DFT results

Ag2NaTa3O9 [P-3m1] by r2SCAN+D3(BJ)-ATM → theoretical bandgap energy 2.62 eV